First-principles data

ωB97M-V/SMD//B3LYP-D4 predicts that the aqueous etch step in which water, assisted by NH3, cleaves the Si-Si bond of the Si cluster model SiH(OH)2-SiH3 (with 3 extra explicit water molecules and 1 M etchant, via an associative route) (remark: this method missed its lab check) has a Gibbs energy of the product complex relative to the separated reactants (25 °C) of -103.1 kJ/mol.